DFT results

Crystal & Case & Theory & Remark & Result \\
\hline
(100) surface of tetragonal (P42/nmc) Hf0.5Zr0.5O2 & indexed on the primitive cell, with water at a chemical potential of -1.0 eV from a free molecule's energy at 0 K, lowest termination found & r²SCAN+rVV10 & not checked against measurements & water coverage 5.4 H2O per nm² \\
the gas-phase dissociative ionization e⁻ + Mg(NEtMe)(OH) → Mg(OH)⁺ + NEtMe + 2 e⁻ & - & B2GP-PLYP-D3(BJ)//ωB97X-D3(BJ) & not checked against measurements & 0 K thermochemical threshold energy 10.36 eV \\
Si–Si bond breaking by F⁻ attack on SiH(OH)$_2$-SiH$_3$ in water (cluster model for Si) & with 3 extra explicit water molecules and 1 M etchant, via an associative route & r²SCAN-D4/SMD//B3LYP-D4 & this method missed its lab check & complexation free energy at 25 °C (reactant complex minus separated reactants) 2.9 kJ/mol; free energy of the Si–F bond-forming transition state TS1 relative to the isolated reactants at 25 °C 30.2 kJ/mol; Gibbs free energy of the intermediate (adduct) relative to the separated reactants at 25 °C 26.3 kJ/mol; relative Gibbs free energy of transition state 2 at 25 °C (Si–Si bond cleavage and H transfer, separated reactants taken as zero) 44.0 kJ/mol; Gibbs free energy change from the separated reactants to the product complex at 25 °C -91.1 kJ/mol \\
In-Ga-Zn oxide (amorphous, 3:1:2 metal atomic ratio) & Zn atom (bonded to 4 O; 2.35 Å from the defect) at interstitial H (charge +1; as a hydroxyl; nearest metals Zn at 2.3 Å, Zn at 2.3 Å, Zn at 2.5 Å, In at 2.6 Å and In at 2.7 Å) & r2SCAN & such values missed their lab check; a learned potential made the glass; the sign means little, as η is near 1 & nuclear quadrupole coupling constant C_Q of ⁶⁷Zn -23.2 MHz; electric field gradient asymmetry parameter 0.93 \\